DFT results

Within PET-OMat-S (machine-learned potential), HfZrSnGeO8 in Pm (-1% uniaxial strain along [001]) is found to have a mean atomic volume of 12 Å3/atom.